Computed values

Compound  Symmetry  Case  Theory  Calculated Eg [eV]
trigonal ordered Al₀.₅Ga₀.₅N  P3m1  +1.2% uniaxial strain parallel to [0001]  GW (G0W0 from PBE)  4.18
tetragonal TiZnCd₂ intermetallic  P4/mmm  at the lattice parameters of TiZnIn₂  TM  0.00